DFT results

compound, space group, system, theory, remark, result
Zr2TiMoC4, C2/m, "neutral C vacancy (next to 1 Mo, 2 Ti and 3 Zr), 32-atom cell", HISS, -, density of states within about 0.4 eV of the Fermi level 0.213 states/eV per atom
tetragonal Hf₂Ge, I4/mcm, "iridium-for-hafnium substitution, 1-in-16 replacement", DFT (PBEsol), -, density of states within about 0.4 eV of the Fermi level 0.508 states/eV per atom
orthorhombic Fe₂AgS₃, Cmce, "cadmium-for-silver substitution, 1-in-4 replacement", mBEEF, -, density of states within about 0.4 eV of the Fermi level 0.600 states/eV per atom
CoPtNi2, I4/mmm, "Fe substituting for Co, 1 in 8", HISS, -, density of states within about 0.4 eV of the Fermi level 0.275 states/eV per atom; spin polarisation near the Fermi level -31.16 %; net spin moment of the cell 35.87 μB; largest spin moment on one atom 3.567 μB
trigonal Ta₃TiPt₂Al₆, P3m1, -, r2SCAN meta-GGA, -, density of states within about 0.4 eV of the Fermi level 0.505 states/eV per atom; energy of mixing from Ta2PtAl3 and Ti2PtAl3 in the P63/mmc structure 14.46 meV/atom
tetragonal MnGaGe, P4/nmm, "nickel-for-gallium substitution, 1-in-8 replacement", DFT-LDA, -, density of states within about 0.4 eV of the Fermi level 0.517 states/eV per atom; spin polarisation near the Fermi level -13.63 %; largest spin moment on one atom 2.260 μB
rhombohedral Ti₃PtSe₆, R-3, -, rev-vdW-DF2, "doubtful: the average over energy may be far from the value at the Fermi level itself, and can even change the other way", density of states within about 0.4 eV of the Fermi level 0.556 states/eV per atom
rhombohedral Zn₃Ga₃Al, R-3, "neutral interstitial helium, simulation box of 28 atoms", optPBE-vdW, -, density of states within about 0.4 eV of the Fermi level 0.292 states/eV per atom
rhombohedral Hf₂IrAl₃, R-3m, "neutral hafnium antisite on the iridium site, simulation box of 24 atoms", DFT (PBEsol), -, density of states within about 0.4 eV of the Fermi level 0.742 states/eV per atom
hexagonal Zr₄AuN₃, P6₃/mmc, -, DFT-LDA, -, density of states within about 0.4 eV of the Fermi level 0.441 states/eV per atom
tetragonal Ni₂AuIn₂, P4/mbm, "zinc-for-indium substitution, 1-in-12 replacement", r2SCAN+rVV10, -, density of states within about 0.4 eV of the Fermi level 0.501 states/eV per atom
rhombohedral VHf₂TaC₄, R-3m, "neutral interstitial nitrogen, simulation box of 32 atoms", HSE06 hybrid DFT, -, density of states within about 0.4 eV of the Fermi level 0.238 states/eV per atom
tetragonal Ca₂CuN₂, I4/mmm, "neutral native calcium interstitial, simulation box of 25 atoms", HSE06 hybrid DFT, "doubtful: the average over energy may be far from the value at the Fermi level itself, and can even change the other way", density of states within about 0.4 eV of the Fermi level 0.384 states/eV per atom
orthorhombic dicobalt nitride, Pbcn, "neutral vacancy on the cobalt sublattice, simulation box of 24 atoms", r2SCAN meta-GGA, -, density of states within about 0.4 eV of the Fermi level 0.860 states/eV per atom
trigonal Hf₅ZrC₃N₃, P3m1, "molybdenum-for-hafnium substitution (site 3 of 5), 1-in-15 replacement", DFT (PBEsol), -, density of states within about 0.4 eV of the Fermi level 0.242 states/eV per atom
monoclinic Fe₈Al₂Si, C2/m, -, HSE06 hybrid DFT, -, density of states within about 0.4 eV of the Fermi level 0.344 states/eV per atom; spin polarisation near the Fermi level -30.35 %; largest spin moment on one atom 2.867 μB